Calculated properties

- CeAuSn (P63mc): r2SCAN meta-GGA field gradient Vzz (Au) 9.78 ×10²¹ V/m², field gradient's asymmetry (Au) 0.00, quadrupole coupling size (Au) 129 MHz, highest NQR line (Au) 64.7 MHz
- PtSiTa (Pnma): r2SCAN meta-GGA field gradient Vzz (Pt) -5.74 ×10²¹ V/m², field gradient's asymmetry (Pt) 0.40
- In4IrRh3 (P4/mmm): r2SCAN meta-GGA field gradient Vzz (Ir) 5.21 ×10²¹ V/m², field gradient's asymmetry (Ir) 0.00, quadrupole coupling size (Ir) 103 MHz, highest NQR line (Ir) 51.4 MHz
- In2Pd6Pt (Fmmm): r2SCAN meta-GGA field gradient Vzz (Pt) 6.98 ×10²¹ V/m², field gradient's asymmetry (Pt) 0.87
- AuBa2HfSe5 (Cmc21): r2SCAN+rVV10 field gradient Vzz (Au) -26.0 ×10²¹ V/m², field gradient's asymmetry (Au) 0.78, quadrupole coupling size (Au) 343 MHz, highest NQR line (Au) 188 MHz, field gradient's asymmetry (Hf) 0.38
- CoPt3Y4 (Pmm2): r2SCAN meta-GGA field gradient Vzz (Co) 1.05 ×10²¹ V/m², field gradient's asymmetry (Co) 0.24, quadrupole coupling size (Co) 10.7 MHz, highest NQR line (Co) 2.28 MHz
- Ca3N3Os (P63/m): r2SCAN meta-GGA field gradient Vzz (Os) 33.7 ×10²¹ V/m², field gradient's asymmetry (Os) 0.00
- AuGa2Zr2 (P4/mbm): r2SCAN meta-GGA field gradient Vzz (Au) -6.30 ×10²¹ V/m², field gradient's asymmetry (Au) 0.00
- Ir3MnSc2 (P63/mmc): r2SCAN meta-GGA field gradient Vzz (Ir) -24.5 ×10²¹ V/m², field gradient's asymmetry (Ir) 0.63, quadrupole coupling size (Ir) 484 MHz, highest NQR line (Ir) 258 MHz
- C17H14AuClN2 (P-1): r2SCAN+rVV10 field gradient Vzz (Au) -65.6 ×10²¹ V/m², field gradient's asymmetry (Au) 0.04, quadrupole coupling size (Au) 868 MHz, highest NQR line (Au) 434 MHz
- Au2Ga2LaZr (P-6m2): r2SCAN meta-GGA field gradient Vzz (Au) 28.3 ×10²¹ V/m²
- IrPY (P213): r2SCAN meta-GGA field gradient Vzz (P) -0.07 ×10²¹ V/m²
- IrNiRu (Ama2): r2SCAN meta-GGA field gradient Vzz (Ir) -4.88 ×10²¹ V/m², field gradient's asymmetry (Ir) 0.35, quadrupole coupling size (Ir) 96.3 MHz, highest NQR line (Ir) 49.2 MHz
- InIr2La5 (I4/mcm): r2SCAN meta-GGA field gradient Vzz (Ir) 8.74 ×10²¹ V/m², field gradient's asymmetry (Ir) 0.67, quadrupole coupling size (Ir) 173 MHz, highest NQR line (Ir) 92.5 MHz
- Rh2PtZn3 (P-3m1): r2SCAN meta-GGA field gradient Vzz (Pt) 0.69 ×10²¹ V/m², field gradient's asymmetry (Pt) 0.00
- GaSm (Cmcm): r2SCAN meta-GGA field gradient Vzz (Ga) 3.06 ×10²¹ V/m², field gradient's asymmetry (Ga) 0.97, quadrupole coupling size (Ga) 12.7 MHz, highest NQR line (Ga) 7.25 MHz
- IrNi9Zn2 (P4/mmm): r2SCAN meta-GGA field gradient Vzz (Ir) -2.54 ×10²¹ V/m², field gradient's asymmetry (Ir) 0.00, quadrupole coupling size (Ir) 50.2 MHz, highest NQR line (Ir) 25.1 MHz
- Y3Pt2Zn4 (C2/m): r2SCAN meta-GGA field gradient Vzz (Pt) 33.9 ×10²¹ V/m², field gradient's asymmetry (Pt) 0.24
- AgSr4Zn2 (I4/mmm): r2SCAN meta-GGA field gradient Vzz (Zn) -1.17 ×10²¹ V/m², field gradient's asymmetry (Zn) 0.34, quadrupole coupling size (Zn) 3.45 MHz, highest NQR line (Zn) 1.01 MHz
- Br8HgI2 (C2/m): r2SCAN+rVV10 field gradient Vzz (Hg) -58.5 ×10²¹ V/m², field gradient's asymmetry (Hg) 0.17, quadrupole coupling size (Hg) 547 MHz, highest NQR line (Hg) 275 MHz
- AgCl4HgRb (P21/m): r2SCAN+rVV10 field gradient Vzz (Hg) -27.0 ×10²¹ V/m², field gradient's asymmetry (Hg) 0.83, quadrupole coupling size (Hg) 253 MHz, highest NQR line (Hg) 140 MHz
- Y7Rh3 (P63mc): r2SCAN meta-GGA field gradient Vzz (Rh) 9.01 ×10²¹ V/m², field gradient's asymmetry (Rh) 0.23
- Ge2PtSc2 (C2/m): r2SCAN meta-GGA field gradient Vzz (Pt) 16.4 ×10²¹ V/m², field gradient's asymmetry (Pt) 0.49